Computed values

According to r²SCAN+SOC, InCu3Au4Sn4 in C2/m has a density of states within about 0.4 eV of the Fermi level of 0.331 states/eV per atom.
According to r²SCAN, a neutral Pd-on-Sb antisite (Pd_Sb) (5-fold site) in La2Pd4BiSb3 in P-4m2 (30-atom cell) has a density of states within about 0.4 eV of the Fermi level of 0.459 states/eV per atom.
At the r²SCAN level, a neutral Sc vacancy defect (Vac_Sc) (5-fold site) in Sc2S in P4/nmm (24-atom cell) shows a density of states within about 0.4 eV of the Fermi level of 0.714 states/eV per atom.
At the LDA level, Fe4AlSi3 in P4/mmm shows a density of states within about 0.4 eV of the Fermi level of 0.533 states/eV per atom.
According to HSE06, a neutral Zr vacancy defect (Vac_Zr) (8-fold site) in Zr5Pb3P in P6_3/mcm (36-atom cell) has a density of states within about 0.4 eV of the Fermi level of 0.466 states/eV per atom.
At the TM level, a neutral Ba vacancy defect (Vac_Ba) (site 1 of 2) in Ba6RhPd in C2/m (32-atom cell) shows a density of states within about 0.4 eV of the Fermi level of 0.856 states/eV per atom.
According to LDA, a Bi substitutional on Ge (Bi_Ge) (site 2 of 2) in Zn3Ga2Ge3N8 in Cmm2 (1 in 6) has a density of states within about 0.4 eV of the Fermi level of 0.100 states/eV per atom.
At the PBEsol level, a neutral Cr vacancy defect (Va_Cr) in VCrMnSi in F-43m (32-atom cell) shows a density of states within about 0.4 eV of the Fermi level of 0.707 states/eV per atom, a spin polarisation near the Fermi level of -41.57 %, a net spin moment of the cell of 15 μB and a largest spin moment on one atom of 1.445 μB.